{"compound": "amorphous HfO2 with 6.7 OH per nm², carrying the product of Mo(cht)(CO)3 → Mo(cht)(CO)2* + CO", "system": "reaction Mo(cht)(CO)2* + H2 → MoH(cht)(CO)2* + H* (with that H on an atom that held the fragment, with further changes of bonds), 1.19 nm² cell, gas at 10 Pa", "method": "transition-state theory on HSE06-D3(BJ)//r2SCAN+rVV10", "remark": "not checked against measurements; one patch of a glass that a learned potential made; other bonds change too; the precursor's own reaction is doubtful; the reference surface relaxed to a lower form; the saddle may be that of another motion; the surface rearranged as it relaxed; with estimated vibrations", "log10 of the rate constant from the adsorbed state in s⁻¹ at 250 °C": 2.5}